| Formula | Symmetry | Functional | Result |
|---|---|---|---|
| Zn$_{8}$PdIr$_{2}$ | Immm, #71 | DFT (r2SCAN) | ε$_{2}$^inter(3 eV) 10; ε$_{2}$^inter(5 eV) 8.7 |
| ordered RhIn$_{0.5}$Ga$_{0.5}$ | P4/mmm, #123 | DFT (r2SCAN) | ε$_{2}$^inter(0.5 eV) 23; ε$_{2}$^inter(0.75 eV) 17; ε$_{2}$^inter(1 eV) 20; ε$_{2}$^inter(1.25 eV) 18; ε$_{2}$^inter(1.5 eV) 17; ε$_{2}$^inter(2 eV) 14 |
| Gd3Cu4Sn4 | Immm | DFT (r2SCAN) | ε$_{2}$^inter(0.5 eV) 31; ε$_{2}$^inter(0.75 eV) 23; ε$_{2}$^inter(1 eV) 18; ε$_{2}$^inter(1.25 eV) 20; ε$_{2}$^inter(1.5 eV) 23; ε$_{2}$^inter(2 eV) 19 |
| AlCu$_{2}$Ba$_{2}$ | Immm, #71 | DFT (r2SCAN) | ε$_{2}$^inter(3 eV) 6.4; ε$_{2}$^inter(5 eV) 4.4 |
| Sn$_{6}$MgCa | P4/mmm, #123 | DFT (r2SCAN) | ε$_{2}$^inter(0.5 eV) 216; ε$_{2}$^inter(0.75 eV) 176; ε$_{2}$^inter(1 eV) 85; ε$_{2}$^inter(1.25 eV) 55; ε$_{2}$^inter(1.5 eV) 34; ε$_{2}$^inter(2 eV) 16 |
| Fe2RhCu | I4/mmm | DFT (r2SCAN) | ε$_{2}$^inter(0.5 eV) 36; ε$_{2}$^inter(0.75 eV) 26; ε$_{2}$^inter(1 eV) 23; ε$_{2}$^inter(1.25 eV) 28; ε$_{2}$^inter(1.5 eV) 32; ε$_{2}$^inter(2 eV) 22 |
| Heusler SnTiNi$_{2}$ | - | DFT (r2SCAN) | ε$_{2}$^inter(0.5 eV) 21; ε$_{2}$^inter(0.75 eV) 26; ε$_{2}$^inter(1 eV) 28; ε$_{2}$^inter(1.25 eV) 17; ε$_{2}$^inter(1.5 eV) 9.7; ε$_{2}$^inter(2 eV) 15 |
| Y3NiCu3 | C2/m | DFT (r2SCAN) | ε$_{2}$^inter(3 eV) 8.6; ε$_{2}$^inter(5 eV) 5.5 |
| SnPt$_{4}$Sb$_{3}$ | Pmm2, #25 | DFT (r2SCAN) | ε$_{2}$^inter(3 eV) 8.3; ε$_{2}$^inter(5 eV) 8.8 |
| NiPd2Cu | P4/mmm | DFT (r2SCAN) | ε$_{2}$^inter(3 eV) 11; ε$_{2}$^inter(5 eV) 5.0 |
| Co$_{2}$MnW | P4/mmm, #123 | DFT (r2SCAN) | ε$_{2}$^inter(3 eV) 24; ε$_{2}$^inter(5 eV) 11 |
| Hf4Ni2S | C2/m | DFT (r2SCAN) | ε$_{2}$^inter(3 eV) 13; ε$_{2}$^inter(5 eV) 9.4 |